Simulation summary

[harmonic transition-state theory on RPBE//rev-vdW-DF2] CH₃CH(CH₃)NC(CH₃)NC(CH₃)CH₃(a) → CH₃CH(CH₃)NC(CH₃)NC(CH₂)CH₃(a) + H(a) on CoSi(100)-Co/Si: log10 of the forward rate constant in s⁻¹ at 200 °C = 11.1, log10 of the forward rate constant in s⁻¹ at 300 °C = 11.4, log10 of the forward rate constant in s⁻¹ at 400 °C = 11.7, 300 °C reverse rate constant per site at unit coverages, log10(k/s⁻¹) = 7.7, log10 of the reactive sticking coefficient at 300 °C = -4.7
[ωB97X-D3(BJ)] gaseous TiCp2Cl2⁻, doublet, anion of: dichlorobis(cyclopentadienyl)titanium: net Hirshfeld charge on the Ti atom = 0.27 e, Hirshfeld charge per Cp ligand = -0.26 e, Hirshfeld charge q(Cl) per atom = -0.38 e, Hirshfeld spin density on Ti = 0.87, Hirshfeld spin population on each cyclopentadienyl ligand = 0.03, spin population (Hirshfeld) of each chlorine atom = 0.04
[PBE0-D3(BJ)] gaseous SiH3(OiPr): dipole moment μ = 1.23 D, highest occupied molecular orbital (HOMO) energy = -8.05 eV, computed ε_LUMO − ε_HOMO = 7.86 eV, zero-point vibrational energy = 324.0 kJ/mol, standard entropy S° at 298 K = 359 J/(mol K), strongest IR band position (harmonic) = 976 cm^-1
[r2SCAN+rVV10] organosilicate glass (SiCOH) with CH2 as a quarter of its bridges (modelled as Si32C16O48H32), one H2 molecule, at one cell's lowest site, centred 2.91 Å from the nearest atom of the undisturbed glass, closest contact H to H 2.79 Å (remark: not checked against measurements; the glass is a bond-switching model): insertion energy (from the gas phase, negative when bound) = -0.13 eV, zero-point correction to the dissolution energy = 0.05 eV